First-principles data

| Compound | System | Functional | Remark | Result |
|---|---|---|---|---|
| gas-phase dissociative ionization e⁻ + nPrNH2 → NH2CH2CH2⁺ (rearranged) + CH3 + 2 e⁻ | parent molecule: propylamine | ωB97M-V//ωB97X-D3(BJ) | - | thermochemical threshold energy at 0 K 8.97 eV |
| amorphous SiO2 surface bearing 4.1 OH groups per nm² | reaction O-H* + Ru(EtCp)(dmpd) → O-Ru(EtCp)* + Hdmpd (Ru(EtCp)(dmpd) = (2,4-dimethylpentadienyl)(ethylcyclopentadienyl)ruthenium) at a full inhibitor layer of butylphosphonic acid (bound by BuPO3H2 + OH* → PC4H10O3* + H2O; 3.4 per nm²), less one molecule per cell,, 1.45 nm² cell, gas at 10 Pa | transition-state theory on ωB97M-V//r2SCAN+rVV10 | not checked against measurements; an unconfirmed saddle; one patch of a glass that a learned potential made; the slab has a lower form; with estimated vibrations | log10 of the rate constant of the reaction from the adsorbed state in s⁻¹ (250 °C) -2.2 |
| In-Ga-Zn oxide (amorphous, 1:1:2 metal atomic ratio) | Zn atom (bonded to 4 O at 1.94 to 2.03 Å), defect-free, quenched sample 5 | HSE06 on r2SCAN geometries | such values missed their lab check; a learned potential made the glass | quadrupole coupling C_Q of ⁶⁷Zn -21.2 MHz |
| 4H-SiC | (O_i–B_C) defect complex, 4H polytype, charge +2, spin 1/2, on the quasi-cubic site of C, about Cs symmetry, nucleus: O with 1 B at 1.32 Å and 2 Si at 1.80 to 1.83 Å, part of the defect, 1.32 Å from the atom with the most spin | r2SCAN on HSE06 geometries | in a test radical the isotropic part was over 25% off the all-electron value | isotropic ¹⁷O hyperfine coupling a -20.7 MHz; axial ¹⁷O hyperfine coupling b (A∥ = a + 2b) -20.5 MHz |
| Ru(0001) surface with a 1/4 ML p(2×2) oxygen adlayer in hcp hollow sites | C atom (bonded to 2 H, C and S) of intact adsorbed EtSH, coverage 0.99 per nm² | PBEsol ΔSCF on r2SCAN+rVV10 geometries | its lab check passed, but had no case like this | core-level C 1s binding energy (from the Fermi level, calibrated to one measured line) 284.88 eV |
| W(NtBu)2(NMe2)2 adsorbed on Si(111), with one CH3 on each top Si atom | coverage 0.65 per nm², intact | r2SCAN+rVV10 | - | deformation energy of the surface 0.00 eV; deformation energy of the adsorbate 0.01 eV; interaction energy of the deformed adsorbate and surface -0.63 eV; nonlocal dispersion term of the adsorption energy -0.52 eV |
| CH3O adsorbed on Mo(110) precovered with 1.7 PhEt per nm² | 1.75 nm² cell, PhEt: ethylbenzene | r2SCAN+rVV10//rev-vdW-DF2 | the same calculation in rev-vdW-DF2 missed its lab check on clean surfaces; the search may have missed a lower arrangement of the layer; the clean surface's cell may differ in width | change in adsorption energy from the clean surface (positive if weaker) 0.23 eV |
| an isolated pair of neutral Pd and W atoms | lowest electronic state found, head-on collision, by centre-of-mass energy | scalar-relativistic r2SCAN | not checked against measurements | distance of closest approach (at 300 eV) 0.953 Å; distance of closest approach (at 1000 eV) 0.725 Å; distance of closest approach (at 3000 eV) 0.534 Å |